Computed values

We ran MS2 on Al3Ge2 (space group P4/mbm) (remark: doubtful: it includes the strain energy of another functional's geometry) and found that its ΔHf is 0.14 eV atom⁻¹.

We ran DFT (r2SCAN) on Hf5CN4 (space group I4/m) and found that its ΔHf is -1.87 eV atom⁻¹.